Computed values

formula; symmetry; case; theory; remark; result
C4CdN8Sr3; R-3m; -; TASK; doubtful; directionally averaged hole effective mass (harmonic mean) 1.417 m₀
F6GeScTl; P312; -; PET-MAD-S 1.6 (machine-learned potential); -; formation energy from the elements -3.0 eV/atom
K2Li4BiSb; Pmm2; -; HISS; -; calculated bandgap 1.3 eV
calcium fluoride; Fm-3m; uniaxial strain ∥ [110]: +2%, transverse dimensions constant; SevenNet-l3i5 (machine-learned potential); -; "E(ε) − E(0) 2.082 meV/atom; longitudinal stress in uniaxial tension (+) or compression (−) 2.335 GPa"